Computed values

optB86b-vdW on r2SCAN geometries predicts that an In substitutional on Si (In_{Si}) in WSi₂ (I4/mmm, #139) (remark: not checked against measurements; may not be converged with the cell's size) has a solution energy (against bulk In and bulk Si) of 2.27 eV.

rev-vdW-DF2 on r2SCAN+rVV10 geometries gives one He atom in organosilicate glass (SiCOH) with CH3/Si = 2/3 (Si₂₇C₁₈O₄₅H₅₄ model) (lowest-energy site in one cell, centered 2.96 Å from the nearest atom of the pristine glass, shortest contact He–O 2.98 Å) (remark: not checked against measurements; the glass is a bond-switching model) a solution energy (from the free gas, negative if bound) of -0.05 eV.

r2SCAN on r2SCAN+rVV10 geometries gives one H2O molecule in HfSiO₄ in the amorphous state (lowest-energy site in one cell, centered 2.44 Å from the nearest atom of the pristine glass, shortest contact H–O 1.57 Å) (remark: not checked against measurements; a learned potential made the glass; bonds of the glass change; for the intact gas, which may also react with the glass) a solution energy (from the free gas, negative if bound) of -1.15 eV.

PBEsol on rescaled r2SCAN geometries predicts that Cl in an interstitial position (Clᵢ) in AlRu (Pm3̄m, #221) (Cl incorporated from HCl with loss of H₂, at its preferred site coordinated to 2 Al and 4 Ru) (remark: not checked against measurements) has a solution energy (without zero-point energy) of 5.37 eV and a solution energy (with zero-point energy from r2SCAN) of 5.39 eV.

PBE0-D3(BJ) on r2SCAN+rVV10 geometries gives one N2 molecule in densified glassy SiO₂ (lowest-energy site in one cell, centered 2.47 Å from the nearest atom of the pristine glass, shortest contact N–O 2.67 Å) (remark: not checked against measurements; the glass is a bond-switching model) a solution energy (from the free gas, negative if bound) of 0.34 eV.

DFT-r2SCAN predicts that Co on Mo's site in MoP (P-6m2) (rich limits set by the pure elements or spontaneous vacancies, ignoring other compounds) (remark: not checked against measurements) has a solution energy (Mo-rich, Co from bulk Co) of 1.65 eV and a solution energy (P-rich, Co from bulk Co) of 0.24 eV.

RPBE on rescaled r2SCAN geometries gives vacancy-trapped hydrogen in Nb (Im3̄m, #229) (H neighboring 5 Nb, incl. vacancy formation, μ_H from H₂(g)) (remark: not checked against measurements) a solution energy (without zero-point energy) of 2.08 eV and a solution energy (with zero-point energy from r2SCAN) of 2.10 eV.

r2SCAN on r2SCAN+rVV10 geometries gives one triplet O2 molecule in amorphous C₉₆H₅₄ (a-C:H, [H] = 36 at.%) (lowest-energy site in one cell, centered 2.63 Å from the nearest atom of the pristine glass, shortest contact O–H 2.55 Å) (remark: not checked against measurements; the glass is a bond-switching model; the search can miss sites where the gas takes an electron or reacts; another electronic state may be lower) a solution energy (from the free gas, negative if bound) of -0.09 eV.

r2SCAN on r2SCAN+rVV10 geometries gives one N2 molecule in Al₂O₃ in the amorphous state (lowest-energy site in one cell, centered 2.32 Å from the nearest atom of the pristine glass, shortest contact N–Al 2.14 Å) (remark: not checked against measurements; a learned potential made the glass; for the intact gas, which may also react with the glass) a solution energy (from the free gas, negative if bound) of 1.06 eV.

DFT-r2SCAN predicts that an added magnesium atom in amorphous SiO₂ with OH/Si = 1/6 (charge 0 e, most stable site in each amorphous cell, cell-averaged) (remark: not checked against measurements; the glass is a bond-switching model) has a solution energy (against bulk Mg) of -0.80 eV and a solution energy (against a free Mg atom) of -2.51 eV.

DFT-r2SCAN predicts that an Ag substitutional on Mo (Ag_{Mo}) in MoN (Pnma, #62) (remark: not checked against measurements; the perfect host can distort, which makes this less sure) has a solution energy (against bulk Ag and bulk Mo) of 3.74 eV.

DFT-r2SCAN predicts that Ru on N's site in V2N (P-31m) (the lowest of the inequivalent sites) (remark: not checked against measurements) has a solution energy (against bulk Ru and N2) of 6.63 eV.

DFT-r2SCAN gives Li in an interstitial position (Liᵢ) in TaTiN₂ (I4₁/amd, #141) (chemically ordered alloy) (remark: not checked against measurements) a solution energy (against bulk Li) of 3.53 eV.

RPBE on rescaled r2SCAN geometries predicts that F trapped at a vacancy of Co in CoSi (P213) (F next to 1 Si, including the vacancy's formation, F taken from F2 gas, removed Co referred to the pure element) (remark: not checked against measurements) has a solution energy (without zero-point energy) of 1.56 eV and a solution energy (with zero-point energy from r2SCAN) of 1.59 eV.

r2SCAN+rVV10 on rescaled r2SCAN geometries gives C trapped at a vacancy of Ni in Ni2Si (Pnma) (the lowest of the inequivalent Ni sites, C next to 3 Ni and 3 Si, including the vacancy's formation, C taken from CH4 with release of H2, removed Ni referred to the pure element) (remark: not checked against measurements) a solution energy (without zero-point energy) of 4.88 eV and a solution energy (with zero-point energy from r2SCAN) of 4.31 eV.

PBE0-D3(BJ) on r2SCAN+rVV10 geometries predicts that one Ar atom in a-SiOCN containing 11 at.% H (Si₄₀O₄₀N₁₈C₁₀H₁₄ cell) (lowest-energy site in one cell, centered 2.87 Å from the nearest atom of the pristine glass, shortest contact Ar–H 2.86 Å) (remark: not checked against measurements; the glass is a bond-switching model) has a solution energy (from the free gas, negative if bound) of -0.23 eV.

r2SCAN on r2SCAN+rVV10 geometries gives one H2O molecule in ZrO₂ in the amorphous state (lowest-energy site in one cell, centered 1.95 Å from the nearest atom of the pristine glass, shortest contact H–O 1.36 Å) (remark: not checked against measurements; a learned potential made the glass; bonds of the glass change; for the intact gas, which may also react with the glass) a solution energy (from the free gas, negative if bound) of -0.03 eV.

r2SCAN on r2SCAN+rVV10 geometries gives one H2 molecule in Ga₂O₃ in the amorphous state (lowest-energy site in one cell, centered 2.41 Å from the nearest atom of the pristine glass, shortest contact H–O 2.16 Å) (remark: not checked against measurements; a learned potential made the glass; for the intact gas, which may also react with the glass) a solution energy (from the free gas, negative if bound) of 0.19 eV.

DFT-r2SCAN gives a single K atom inserted into an amorphous SiCN:H network with 39 at.% H (total charge +1, EF halfway between the band edges, sample mean over cells with the metal at each cell's lowest-energy site) (remark: not checked against measurements; the glass is a bond-switching model; the glass settled further in some cells) a solution energy (against bulk K) of -0.76 eV and a solution energy (against a free K atom) of -1.60 eV.

DD-PBE0 on r2SCAN geometries gives an added Sb atom in a-Al₂O₃ (total charge +3, EF halfway between the band edges, sample mean over cells with the metal at each cell's lowest-energy site) (remark: not checked against measurements; a learned potential made the glass) a solution energy (against a free Sb atom) of -0.05 eV.

HSE06 on r2SCAN geometries predicts that an extra Co atom in amorphous HfSiO4 (charge 0, mean over cells' lowest sites) (remark: not checked against measurements; a learned potential made the glass; the glass settled further in some cells) has a solution energy (against a free Co atom) of -1.32 eV.

DFT-r2SCAN predicts that an added Si atom in a-Ru₃₇Ta₃₇N₂₆ (relaxation started from the biggest holes in the network, averaged over sites) (remark: not checked against measurements; a learned potential made the glass) has a solution energy (against bulk Si) of 0.57 eV.

PBEsol on r2SCAN geometries predicts that an added Y atom in a-Al₂O₃ (total charge +3, EF halfway between the band edges, sample mean over cells with the metal at each cell's lowest-energy site) (remark: not checked against measurements; a learned potential made the glass; the glass settled further in some cells) has a solution energy (against bulk Y) of -3.92 eV and a solution energy (against a free Y atom) of -8.53 eV.

PBEsol on r2SCAN geometries predicts that a Pt substitutional on Ni (Pt_{Ni}) in AlNi (Pm3̄m, #221) (chemical potentials bounded by the elemental phases or spontaneous vacancy formation, competing compounds not considered) (remark: not checked against measurements) has a solution energy (Ni-rich, Pt from bulk Pt) of -0.47 eV and a solution energy (Al-rich, Pt from bulk Pt) of -1.59 eV.